Simulation summary

La3 Pt3 Th1 (R3̄c) was studied in DFT (r2SCAN), where its spin polarization of the current (negative for minority spin) equals 0.0 %, its lowest intraband plasma frequency over all polarization directions equals 2.11 eV, its ħω_p (largest principal component) equals 2.23 eV, its ρλ product equals 27.1 10⁻¹⁶ Ω m², its (ρλ)_min (best transport axis) equals 24.8 10⁻¹⁶ Ω m² and its ρλ along the worst axis equals 28.4 10⁻¹⁶ Ω m².
Within DFT (r2SCAN), Al1 In1 N2 Ti4 (P3̄m1) is found to have a spin polarization of the current (negative for minority spin) of 0.0 %, a lowest intraband plasma frequency over all polarization directions of 2.72 eV, a ħω_p (largest principal component) of 3.56 eV, a ρλ product of 17.9 10⁻¹⁶ Ω m², a (ρλ)_min (best transport axis) of 16.1 10⁻¹⁶ Ω m² and a ρλ along the worst axis of 23.3 10⁻¹⁶ Ω m².
CsNiP (Cmcm) was studied in r2SCAN+rVV10, where its spin polarization of the current (negative for minority spin) equals 0.0 %, its √⟨v_F²⟩ equals 6.51 10⁵ m/s, its ρλ product equals 35.0 10⁻¹⁶ Ω m², its (ρλ)_min (best transport axis) equals 11.7 10⁻¹⁶ Ω m² and its largest principal value of ωp equals 5.33 eV.
Within DFT (r2SCAN), N2 Sn2 Sr3 (P2₁/m) is found to have a spin polarization of the current (negative for minority spin) of 0.0 %, a lowest intraband plasma frequency over all polarization directions of 0.46 eV, a ħω_p (largest principal component) of 4.25 eV, a ρλ product of 43.7 10⁻¹⁶ Ω m², a (ρλ)_min (best transport axis) of 15.2 10⁻¹⁶ Ω m² and a Fermi velocity of 5.36 10⁵ m/s.
Ag1 Hg1 Y1 (P6̄m2) was studied in r2SCAN+rVV10, where its spin polarization of the current (negative for minority spin) equals 0.0 %, its √⟨v_F²⟩ equals 5.69 10⁵ m/s, its lowest intraband plasma frequency over all polarization directions equals 4.06 eV, its ρλ product equals 16.9 10⁻¹⁶ Ω m², its (ρλ)_min (best transport axis) equals 13.6 10⁻¹⁶ Ω m² and its ρλ along the worst axis equals 19.4 10⁻¹⁶ Ω m².
Within DFT (r2SCAN), Pd1 Pt1 Te3 (R3̄m) is found to have a spin polarization of the current (negative for minority spin) of 0.0 %, a lowest intraband plasma frequency over all polarization directions of 2.79 eV, a ħω_p (largest principal component) of 4.62 eV, a ρλ product of 22.0 10⁻¹⁶ Ω m², a (ρλ)_min (best transport axis) of 17.6 10⁻¹⁶ Ω m² and a ρλ along the worst axis of 45.2 10⁻¹⁶ Ω m².
Li2PtH2 (Immm) was studied in DFT (r2SCAN), where its spin polarization of the current (negative for minority spin) equals 0.0 %.
Ge3 Y4 (I4̄3d) was studied in DFT (r2SCAN), where its spin polarization of the current (negative for minority spin) equals 0.0 %, its lowest intraband plasma frequency over all polarization directions equals 0.63 eV, its ħω_p (largest principal component) equals 0.63 eV, its ρλ product equals 523.1 10⁻¹⁶ Ω m², its (ρλ)_min (best transport axis) equals 523.1 10⁻¹⁶ Ω m² and its ρλ along the worst axis equals 523.1 10⁻¹⁶ Ω m².
Within r2SCAN+rVV10, I3 Ru1 Y3 (P2₁/m) is found to have a spin polarization of the current (negative for minority spin) of 0.0 %, a √⟨v_F²⟩ of 1.82 10⁵ m/s, a lowest intraband plasma frequency over all polarization directions of 0.38 eV, a ρλ product of 140.3 10⁻¹⁶ Ω m², a (ρλ)_min (best transport axis) of 62.3 10⁻¹⁶ Ω m² and a ρλ along the worst axis of 451.4 10⁻¹⁶ Ω m².
Within r2SCAN+rVV10, Ga5 Ge1 Na1 (P4/nmm) is found to have a spin polarization of the current (negative for minority spin) of 0.0 %, a √⟨v_F²⟩ of 9.18 10⁵ m/s, a lowest intraband plasma frequency over all polarization directions of 2.06 eV, a ρλ product of 12.0 10⁻¹⁶ Ω m², a (ρλ)_min (best transport axis) of 8.4 10⁻¹⁶ Ω m² and a ρλ along the worst axis of 81.8 10⁻¹⁶ Ω m².
hafnium silicon telluride (HfSiTe) (P4/nmm) was studied in r2SCAN+rVV10, where its spin polarization of the current (negative for minority spin) equals 0.0 %, its √⟨v_F²⟩ equals 7.64 10⁵ m/s, its lowest intraband plasma frequency over all polarization directions equals 1.25 eV, its ρλ product equals 29.4 10⁻¹⁶ Ω m², its (ρλ)_min (best transport axis) equals 20.9 10⁻¹⁶ Ω m² and its ρλ along the worst axis equals 159.2 10⁻¹⁶ Ω m².
As1 Se3 Ti3 (P6₃/m) was studied in DFT (r2SCAN), where its spin polarization of the current (negative for minority spin) equals 2 %, its lowest intraband plasma frequency over all polarization directions equals 1.17 eV, its ħω_p (largest principal component) equals 1.78 eV, its ρλ product equals 58.3 10⁻¹⁶ Ω m², its (ρλ)_min (best transport axis) equals 35.7 10⁻¹⁶ Ω m² and its ρλ along the worst axis equals 85.2 10⁻¹⁶ Ω m².